r²SCAN run on scheelite-type lead tungstate [I41/a, #88], (001) facet finished: surface energy = 0.3 J/m^2
r²SCAN run on H3 Li2 Rh2 [Cmmm, #65], (201) facet finished: surface energy = 1.2 J/m^2
r²SCAN run on FeNi2 [Cmmm], (511) surface finished: surface energy = 2.5 J/m^2
r2SCAN+rVV10 run on ordered In0.5Ga0.5S [R3m, #160], (01-18) facet (remark: may be polar) finished: surface energy = 0.6 J/m^2
r²SCAN run on B9 Cd2 N9 [P-6, #174], (0001) facet finished: surface energy = 0.1 J/m^2
r2SCAN+rVV10 run on Ga1 Mg1 Sb1 Se1 [Pmm2, #25], (010) facet finished: surface energy = 0.5 J/m^2
r²SCAN run on V2Mn5Co2Al3 [P-3m1], (0001) surface finished: surface energy = 2.3 J/m^2
r²SCAN run on BaAu2 [P6/mmm], (11-22) surface finished: surface energy = 0.6 J/m^2
r²SCAN run on cesium orthovanadate [Pmmn, #59], (012) facet finished: surface energy = 0.2 J/m^2
r²SCAN run on Cd1 Te2 [Pa-3, #205], (302) facet finished: surface energy = 0.3 J/m^2
r2SCAN+rVV10 run on K4 Pd2 Po1 S1 Se2 [Cm, #8], (001) facet finished: surface energy = 0.3 J/m^2
r²SCAN run on Al8 Co2 K1 Si1 [Cmmm, #65], (221) facet, spin-restricted finished: surface energy = 1.3 J/m^2
r²SCAN run on Os1 Pt1 Sb2 Zr2 [I-42d, #122], (111) facet (remark: may be polar) finished: surface energy = 1.8 J/m^2
r²SCAN run on B12 Sc5 Ta2 [Immm, #71], (116) facet finished: surface energy = 2.6 J/m^2
r2SCAN+rVV10 run on thionyl fluoride [Pca21, #29], (111) facet (remark: may be polar) finished: surface energy = 0.2 J/m^2
r²SCAN run on Ag1 Ca3 Sn3 [C2/m, #12], (20-1) facet finished: surface energy = 0.6 J/m^2
r²SCAN run on Ir1 La2 O7 Ru1 [Imma, #74], (010) facet finished: surface energy = 1.1 J/m^2
r²SCAN run on Al1 Mg2 N4 Ta1 [Pc, #7], (110) facet (remark: may be polar) finished: surface energy = 1.7 J/m^2
r²SCAN run on beryllium aluminate [Fd-3m, #227], (100) facet finished: surface energy = 1.6 J/m^2
r2SCAN+rVV10 run on As6 Cd3 Mg1 Sb2 [P1, #1], (110) facet finished: surface energy = 0.6 J/m^2
r²SCAN run on Au5 Tb3 Zn6 [Immm, #71], (123) facet finished: surface energy = 1.1 J/m^2
r²SCAN run on Nb6 Zr1 [R-3, #148], (11-20) facet finished: surface energy = 2.2 J/m^2
r²SCAN run on Ni3 O16 Zn10 [C2/m, #12], (310) facet, spin-restricted finished: surface energy = 1.1 J/m^2
r2SCAN+rVV10 run on Cd1 Cu2 S1 Sn1 Te3 [Cm, #8], (100) facet (remark: may be polar) finished: surface energy = 0.5 J/m^2
r²SCAN run on silver niobate [C2/m, #12], (001) facet finished: surface energy = 0.6 J/m^2
r²SCAN run on Al6 As2 Bi1 Ga4 Sb7 [P1, #1], (-123) facet finished: surface energy = 0.6 J/m^2
r²SCAN run on C15 LuCo2, (311) facet finished: surface energy = 1.8 J/m^2
r²SCAN run on manganese tetraboride [Immm, #71], (121) facet finished: surface energy = 2.8 J/m^2
r²SCAN run on Er1 Hg3 [P63/mmc, #194], (11-20) facet (remark: perhaps lowered by a distortion) finished: surface energy = 0.7 J/m^2
r2SCAN+rVV10 run on Cl5 K1 Mo1 O1 [C2/m, #12], (001) facet finished: surface energy = 0.1 J/m^2
r²SCAN run on Cu1 Pt7 [Fm-3m, #225], (111) facet finished: surface energy = 1.7 J/m^2
GGA-PBEsol run on Ga2 Ge2 Ir2 Ru1 Zn1 [Pnn2, #34], (013) facet (remark: may be polar) finished: surface energy = 1.7 J/m^2